First-principles data

At the HISS level, a Ga dangling bond with three N back-bonds plus an added O atom near the interface between Si3N4 and the polar faces of Al0.25Ga0.75N (cation-polar (0001) Al0.25Ga0.75N/Si3N4 interface #1, site 0.6 Å into Al0.25Ga0.75N) (remark: one site in one model; the site was built around H, so may be tight; a lower structure may be missing; the passivant also bonds to other atoms; not checked against measurements) shows a passivation energy ΔE_pass w.r.t. molecular O2 at E_F − E_VBM = E_g/2 in Al0.25Ga0.75N (< 0 if exothermic) of -3.09 eV and a passivation reaction energy (negative if exothermic) from H2O, releasing H2 (Fermi level at mid-gap of Al0.25Ga0.75N) of -0.33 eV. According to HISS, a Si dangling bond (backed by three Si, a centre of the Pb family) with added O near the interface of SiO2 layer on Si(001) (model no. 3) (0.9 Å from interface 1 on the Si side) (remark: one site in one model; the site was built around H, so may be tight; a lower structure may be missing; the passivant also bonds to other atoms; includes a wider rearrangement of the stack; its rebonding leaves an atom further out short of a bond; not checked against measurements) has an energy of passivation with O2 molecules as the source or sink of atoms (E_F midway between the Si VBM and CBM, negative if exothermic) of -4.98 eV and a passivation reaction energy (negative if exothermic) from H2O, releasing H2, Fermi level at mid-gap of Si of -2.22 eV.